{"formula": "tetragonal Fe2Sr3O4Cl2", "sg": "I4/mmm, tetragonal", "xc": "r²SCAN", "net magnetization [μ_B/atom]": 0.00}
{"formula": "tetragonal TiOF", "sg": "P4/mmm, tetragonal", "xc": "r²SCAN+rVV10", "remark": "the magnetic order is undecided", "net magnetization [μ_B/atom]": 0.00}
{"formula": "rhombohedral K6O7C2", "sg": "R-3, rhombohedral", "xc": "r²SCAN", "enthalpy of formation [eV atom⁻¹]": -1.72}
{"formula": "orthorhombic SnCs2I2Br4", "sg": "Imm2, orthorhombic", "xc": "r²SCAN+rVV10", "volume per atom [Å^3/atom]": 38.1}